First-principles data

fluorite PtAl2(110) with 16.2 O atoms per nm², deposited at random and annealed, 2-sample average, 148 Å² lateral cell
functional: DFT-r2SCAN
mean Al-O bond length between added atoms and the substrate: 1.80 Å